Calculated properties

crystal; symmetry; case; theory; result
Co4HfSi4Zr; C2/m, no. 12; under +3.6% shear between [001] and [010]; DFT (PBEsol); density of states within about 0.2 eV of the Fermi energy 0.555 states/eV per atom
titanium monoboride; Pnma, no. 62; +1.6% (001) biaxial strain; DFT-LDA; density of states within about 0.2 eV of the Fermi energy 0.519 states/eV per atom
cobalt monogermanide; R-3m, no. 166; -; rev-vdW-DF2; "density of states within about 0.2 eV of the Fermi energy 0.839 states/eV per atom; average electron speed at the Fermi level 3.434 10⁵ m/s; spin polarisation in the vicinity of the Fermi level -17.00 %; max. atomic spin moment m_s 0.209 Bohr magnetons"
CrMoN2; P-3m1, no. 164; -; r2SCAN meta-GGA; "density of states within about 0.2 eV of the Fermi energy 0.626 states/eV per atom; average electron speed at the Fermi level 4.675 10⁵ m/s"
BiLiSe3; R-3c, no. 167; -; revTPSS; density of states within about 0.2 eV of the Fermi energy 0.618 states/eV per atom
SiC; P-6m2; -; r2SCAN meta-GGA; "density of states within about 0.2 eV of the Fermi energy 0.262 states/eV per atom; average electron speed at the Fermi level 11.40 10⁵ m/s; E − E_WZ 1476 meV per atom"
CGe3; P3m1, no. 156; fixed Si3C cell; DFT-LDA; "density of states within about 0.2 eV of the Fermi energy 0.241 states/eV per atom; average electron speed at the Fermi level 6.212 10⁵ m/s"
GaHg4Ni5; P4/m, no. 83; -; DFT-LDA; density of states within about 0.2 eV of the Fermi energy 0.612 states/eV per atom